First-principles data

Q: What does r2SCAN with semicore states give for an In atom (bonded to 6 O at 2.11 to 2.47 Å) in amorphous mixed oxide of indium, gallium and zinc in the atomic proportions 3:1:2 (quenched structure 4, no defects) (remark: such values missed their lab check, which had only other elements; a learned potential made the glass)?
A: The ¹¹⁵In quadrupole coupling C_Q (eQV_zz/h) is 198 MHz.